* GaBr₂, (001) surface slab, roughly 10 Å in thickness, outermost Br sites occupied by I: rev-vdW-DF2 CBM depth below vacuum 3.95 eV
* trigonal LaLuO₃ (112̄0) (P3m1, trigonal), thickness t = 3.7 Å: AM05 CBM depth below vacuum 0.90 eV